formula  space group  system  functional  remark  result
PuAl  P4/mmm  -  OFR2  doubtful: it includes the strain energy of another functional's geometry  E_form -0.36 eV per atom
Ga₄NP₂Sb  Pm  -  DFT-PBEsol  -  calculated VBM–CBM gap 0.00 eV
Bi₈Te₃  R3̄m  at 4 GPa  DFT-PBEsol  -  volume 31.5 Å^3/atom
Rb2Pt3S4  Fmmm  -  DFT-PBEsol  -  calculated minimum direct energy gap 1.447 eV
SnSSe  Pmn2₁  -  MACE-MPA-0+D3(BJ) (machine-learned potential)  -  volume 23.8 Å^3/atom
LaZrN₂  R3̄m  -  PET-MAD-S 1.6 (machine-learned potential)  -  min. optical phonon freq. at Γ (imag. as negative) 119.4 1/cm
Nb₆AlGa  Pm3̄  -  SCAN  -  N(E) within ~0.2 eV of EF 1.308 states/eV per atom
SnPSe  Pnna  -  r2SCAN+rVV10  -  calculated VBM–CBM gap 1.42 eV
Cs₂AgCuTe₂  P6̄m2  -  SevenNet-0 (machine-learned potential)  -  shear modulus (VRH average) 9.39 GPa; polycrystalline Young's modulus (Hill) 24.22 GPa; stiffness matrix element C11 52.94 GPa; stiffness matrix element C12 30.99 GPa; stiffness matrix element C13 4.21 GPa; stiffness matrix element C33 20.24 GPa
Zr₂TiCu₃  P4/mmm  -  rev-vdW-DF2  -  N(E) within ~0.2 eV of EF 1.337 states/eV per atom; spin polarization near EF 0.78 %; highest spin magnetic moment among all atomic sites 0.259 μB
Ti₃Ru₃GeSi₂  P6̄2m  -  SevenNet-0 (machine-learned potential)  -  shear modulus (VRH average) 22.86 GPa; polycrystalline Young's modulus (Hill) 65.47 GPa; stiffness matrix element C11 251.9 GPa; stiffness matrix element C12 176.1 GPa; stiffness matrix element C13 178.5 GPa; stiffness matrix element C33 158.1 GPa
K₂Tl₃  I4/mmm  -  DFT-r2SCAN  -  volume 38.6 Å^3/atom